Computed values

## gaseous YOF, name: fluorooxoyttrium
ωB97M-V//ωB97X-D3(BJ) results
proportion of O 2p character in the vertically ionised molecular orbital: 82 %
proportion of Y 4d character in the vertically ionised molecular orbital: 5 %
share of the vertical-ionization hole orbital not accounted for by the isolated atoms' occupied shells: 6 %
rms radius of the hole orbital for vertical ionization: 1.2 Å

## gaseous GeMe3(OSiH3), name: trimethyl(siloxy)germane
ωB97M-V//ωB97X-D3(BJ) results
proportion of O 2p character in the vertically ionised molecular orbital: 38 %
proportion of C 2p character in the vertically ionised molecular orbital: 35 %
proportion of H 1s character in the vertically ionised molecular orbital: 16 %
proportion of Ge 4p character in the vertically ionised molecular orbital: 5 %
rms radius of the hole orbital for vertical ionization: 2.1 Å

## gaseous ZnH(OEt), name: ethoxohydridozinc
ωB97M-V//ωB97X-D3(BJ) results
proportion of O 2p character in the vertically ionised molecular orbital: 74 %
proportion of H 1s character in the vertically ionised molecular orbital: 16 %
proportion of C 2p character in the vertically ionised molecular orbital: 5 %
rms radius of the hole orbital for vertical ionization: 1.3 Å

## gaseous ZnH(OtBu), name: (tert-butoxo)hydridozinc
ωB97M-V//ωB97X-D3(BJ) results
proportion of O 2p character in the vertically ionised molecular orbital: 72 %
proportion of C 2p character in the vertically ionised molecular orbital: 18 %
rms radius of the hole orbital for vertical ionization: 1.4 Å

## gaseous IrO2F2, name: difluorodioxoiridium
ωB97M-V//ωB97X-D3(BJ) results
proportion of O 2p character in the vertically ionised molecular orbital: 53 %
proportion of Ir 5d character in the vertically ionised molecular orbital: 40 %
proportion of F 2p character in the vertically ionised molecular orbital: 6 %
rms radius of the hole orbital for vertical ionization: 1.5 Å

## gaseous CF3OCH3, name: methyl trifluoromethyl ether
ωB97M-V//ωB97X-D3(BJ) results
proportion of O 2p character in the vertically ionised molecular orbital: 66 %
proportion of H 1s character in the vertically ionised molecular orbital: 14 %
proportion of C 2p character in the vertically ionised molecular orbital: 10 %
proportion of F 2p character in the vertically ionised molecular orbital: 8 %
rms radius of the hole orbital for vertical ionization: 1.3 Å

## gaseous GeOBr2, name: dibromooxogermanium
ωB97M-V//ωB97X-D3(BJ) results
proportion of O 2p character in the vertically ionised molecular orbital: 86 %
proportion of Br 4p character in the vertically ionised molecular orbital: 11 %
rms radius of the hole orbital for vertical ionization: 1.4 Å

## gaseous Si(O)MeF, name: fluoro(methyl)oxosilicon
ωB97M-V//ωB97X-D3(BJ) results
proportion of O 2p character in the vertically ionised molecular orbital: 85 %
proportion of Si 3p character in the vertically ionised molecular orbital: 5 %
proportion of C 2p character in the vertically ionised molecular orbital: 4 %
rms radius of the hole orbital for vertical ionization: 1.2 Å

## gaseous c-C2H4O, name: ethylene oxide
ωB97M-V//ωB97X-D3(BJ) results
proportion of O 2p character in the vertically ionised molecular orbital: 80 %
proportion of H 1s character in the vertically ionised molecular orbital: 14 %
proportion of C 2p character in the vertically ionised molecular orbital: 4 %
rms radius of the hole orbital for vertical ionization: 1.2 Å

## gaseous GaO(OH), name: hydroxooxogallium
ωB97M-V//ωB97X-D3(BJ) results
proportion of O 2p character in the vertically ionised molecular orbital: 90 %
proportion of Ga 4p character in the vertically ionised molecular orbital: 8 %
rms radius of the hole orbital for vertical ionization: 1.1 Å

## gaseous (CF3)2CHOH, name: hexafluoroisopropanol
ωB97M-V//ωB97X-D3(BJ) results
proportion of O 2p character in the vertically ionised molecular orbital: 62 %
proportion of F 2p character in the vertically ionised molecular orbital: 17 %
proportion of C 2p character in the vertically ionised molecular orbital: 15 %
rms radius of the hole orbital for vertical ionization: 1.6 Å

## gaseous BCl2(dmae), name: dichloro(2-dimethylaminoethoxy)borane
ωB97M-V//ωB97X-D3(BJ) results
proportion of O 2p character in the vertically ionised molecular orbital: 49 %
proportion of Cl 3p character in the vertically ionised molecular orbital: 36 %
proportion of H 1s character in the vertically ionised molecular orbital: 8 %
rms radius of the hole orbital for vertical ionization: 1.9 Å